ωB97M-V/SMD//B3LYP-D4 gives the first intermediate in the aqueous oxidation of the Al-Sb bond of Al(OH)2(H2O)-SbH2 (a cluster model of AlSb) by H2O2 (3 further explicit waters, etchant at 1 mol/L, multistep oxidation; at this point: with the bond whole and a new group other than water on the metal) a Wiberg bond index (WBI) for the Al-Sb bond to the departing group of 0.83, a net atomic charge of the aluminum centre from intrinsic atomic orbitals of 1.20 e and an IAO partial charge of the leaving antimony atom of -0.11 e.